DFT results

lithium gadolinium copper oxide (LiGd4CuO8) (Cmmm, orthorhombic) was studied in r²SCAN + SOC, where its magnetic anisotropy constant equals 0.0009 MJ/m³ and its magnetic anisotropy energy equals 0.0002 meV per magnetic atom.